Compound & Symmetry & Case & Functional & Average lattice thermal conductivity at 300 K (r2SCAN, dispersion-corrected for layered and chain structures) [W/(m·K)] & Smallest eigenvalue of the κ$_{L}$ tensor at 300 K (r2SCAN-BTE) [W/(m·K)] & κ$_{L}$ anisotropy (max/min) at 300 K from the r²SCAN phonon BTE & r2SCAN Boltzmann-equation mean phonon linewidth relative to frequency at 300 K [%] & Coherence fraction κ$_{C}$/(κ$_{P}$ + κ$_{C}$) at 300 K from r2SCAN BTE calculations [%] \\
\hline
trigonal W$_{2}$SiS$_{6}$ & P$\bar{3}$m1, no. 164 & temperature: 300 & Boltzmann equation in r²SCAN+rVV10 & 83.2 & 0.99 & 125.95 & 0.40 & 0.00 \\